Calculated properties

When Sn₂S₂SeTe (space group P3m1, no. 156) is calculated with r2SCAN+rVV10, the density of states within about 0.4 eV of the Fermi level is 0.449 states/eV per atom.
When W₆ZnSiSe₆ (space group P-6, no. 174) (uniaxially strained by +2.25% along [0001], zero transverse strain) is calculated with GFN1-xTB (tight binding), the density of states within about 0.4 eV of the Fermi level is 0.124 states/eV per atom, the energy relative to the unstrained cell is 9.899 meV/atom and the uniaxial stress, positive in tension is 6.795 GPa.
We ran LDA on Mo₂Ni₃P (space group P6₃/mmc, no. 194) (ε_biax = -2.25% in the (10-10) plane, all other strains zero) and found that its density of states within about 0.4 eV of the Fermi level is 0.795 states/eV per atom.
We ran PBE on W3Mo5N8 (space group Cm) and found that its density of states within about 0.4 eV of the Fermi level is 0.399 states/eV per atom.
We ran AM05+SOC on Sn (space group Pm-3m) and found that its density of states within about 0.4 eV of the Fermi level is 0.552 states/eV per atom.
We ran optB88-vdW on GaB₅N₃Sb₃ (space group P-6m2, no. 187) and found that its density of states within about 0.4 eV of the Fermi level is 0.219 states/eV per atom.
When AlB₆N₆As (space group Fmm2, no. 42) is calculated with r2SCAN+D3(BJ), the density of states within about 0.4 eV of the Fermi level is 0.078 states/eV per atom.
We ran SCAN on ScCr₂ (space group P6₃/mmc, no. 194) and found that its density of states within about 0.4 eV of the Fermi level is 1.360 states/eV per atom.
When Hf₂ZrNbO₈ (space group Pmm2, no. 25) ((001) biaxial strain, ε = +1.6%) is calculated with PBEsol (remark: doubtful), the density of states within about 0.4 eV of the Fermi level is 0.301 states/eV per atom.
When Ta₃Co₈Al (space group R3m, no. 160) (pressurized to 5 GPa) is calculated with PW91, the density of states within about 0.4 eV of the Fermi level is 1.325 states/eV per atom.
When HfNbO₄ (space group Pc, no. 7) (constrained to the HfVO₄ lattice) is calculated with r²SCAN, the density of states within about 0.4 eV of the Fermi level is 0.397 states/eV per atom.
We ran PBEsol on NbSiC₂ (space group P3m1, no. 156) (uniaxially strained by -0.75% along [1-100]) and found that its density of states within about 0.4 eV of the Fermi level is 0.412 states/eV per atom, its energy relative to the unstrained cell is 0.657 meV/atom and its uniaxial stress, positive in tension is -2.150 GPa.
We ran PBEsol on SnGe₄Pb (space group C2, no. 5) and found that its density of states within about 0.4 eV of the Fermi level is 0.300 states/eV per atom.
We ran LDA on Cd₂PbO₄ (space group Pbam, no. 55) and found that its density of states within about 0.4 eV of the Fermi level is 0.034 states/eV per atom.
When HfZrCN (space group P2/m, no. 10) (P2/m ordering, 67% unlike pairs) is calculated with PBEsol, the density of states within about 0.4 eV of the Fermi level is 0.239 states/eV per atom and the energy relative to the P2/m order with 25% unlike pairs is 3.430 meV/atom.
We ran LAK on Ta₃V₈W (space group R3m, no. 160) ((0001) biaxial strain, ε = -1.2%) and found that its density of states within about 0.4 eV of the Fermi level is 0.708 states/eV per atom.